{"compound": "pristine β-Si3N4(0001)", "system": "surface Si atom (bonded to 3 N, and to C of the adsorbate; 0.2 Å below the adsorbate-free surface's top heavy atom; Si-N 1.61 to 1.79 Å, Si-adsorbate C 1.95 Å) beside reacted hexafluorobutadiene (split into C2F3 (on N and Si), C2F2 (on N and Si) and F (on Si)), surface coverage 0.67 nm⁻²", "method": "PBEsol ΔSCF on r2SCAN+rVV10 geometries", "remark": "its lab check passed, but had no case like this; the surface is metastable, as it has a lower form; other products may be lower", "Si 2p3/2 binding energy (referenced to the vacuum level of the adsorbate-free surface, calibrated to one measured line) [eV]": 106.20, "Si 2p3/2 BE shift from the substrate signal [eV]": -0.52}
{"compound": "bare NiSi(010), in the setting Pnma, whose b is the shortest axis", "system": "surface Si atom (bonded to 4 Ni and Si, and to B of the adsorbate; 0.1 Å below the adsorbate-free surface's top heavy atom) beside intact adsorbed BH3, coverage 0.89 per nm²", "method": "RPBE ΔSCF on r2SCAN+rVV10 geometries", "remark": "its lab check passed, but had no case like this; the thin slab distorts; the surface is metastable, as it has a lower form", "Si 2p3/2 core-level binding energy relative to E_F (calibrated against one experimental peak) [eV]": 100.02, "Si 2p3/2 BE shift from the substrate signal [eV]": 0.34}
{"compound": "hydrogen-passivated Si(110) surface with one H per outermost Si atom", "system": "surface Si atom (bonded to 3 Si, and to O of the adsorbate; level with the adsorbate-free surface's top heavy atom) beside reacted HCOOH (turned into CH3O2 (with H from the slab, on Si)), surface coverage 0.80 nm⁻²", "method": "HSE06 ΔSCF on r2SCAN+rVV10 geometries", "remark": "other products may be lower", "Si 2p3/2 binding energy (referenced to the vacuum level of the adsorbate-free surface, calibrated to one measured line) [eV]": 104.78, "Si 2p3/2 BE shift from the substrate signal [eV]": 0.82}
{"compound": "buckled-dimer Si0.5Ge0.5(100)p(2×2) surface without adsorbates", "system": "surface Si atom (bonded to Si and 2 Ge, and to Cl and Ti of the adsorbate; 0.7 Å below the adsorbate-free surface's top heavy atom) beside reacted TiCl4 (split into Cl3Ti (on Ge and Si) and Cl (on Si)), surface coverage 0.82 nm⁻²", "method": "PBEsol ΔSCF on r2SCAN+rVV10 geometries", "remark": "its lab check passed, but had no case like this; one random arrangement of the alloy; other products may be lower", "Si 2p3/2 binding energy (referenced to the vacuum level of the adsorbate-free surface, calibrated to one measured line) [eV]": 105.07, "Si 2p3/2 BE shift from the substrate signal [eV]": 0.77}